DFT results

[optB88-vdW+SOC] PtNp in Cmcm, +3% biaxial strain in (001), no Poisson relaxation: net moment = 1.76 μB/atom
[mBEEF] Rh7Co in Fm-3m (remark: not the ground state): net moment = 0.49 μB/atom
[LDA+U] wolframite-type iron orthoniobate, +1% equibiaxial strain in (001): net moment = 0.83 μB/atom
[HSE06] SnFeAgSe₄ in Imma: net moment = 0.14 μB/atom
[PBEsol] Fe7Al in Fm-3m, on the lattice of Ni7Al (remark: doubtful): net moment = 0.81 μB/atom
[PBEsol+SOC] Co₂IrSc in P4/mmm, using the ScIrRh₂ cell parameters: net moment = 0.75 μB/atom
[PBEsol] FePbIn₂Cl₆ in R-3, -0.8% strain applied along the [11-20] axis: net moment = 0.40 μB/atom
[HSE06] Pt₂MoTe₆ in C2/m: net moment = 0.28 μB/atom
[MS-B86bl] Hf3FeRh2 in P4/mmm, -1.2% biaxial strain in the (001) plane (remark: doubtful): net moment = 0.19 μB/atom
[PBEsol+SOC] AlB2-type chromium diboride, -1.5% equibiaxial strain in (0001): net moment = 0.25 μB/atom
[TASK] CoFe₃Hf₄ in P4/mmm: net moment = 0.44 μB/atom
[r2SCAN] GaFeRuCr in F-43m: net moment = 0.78 μB/atom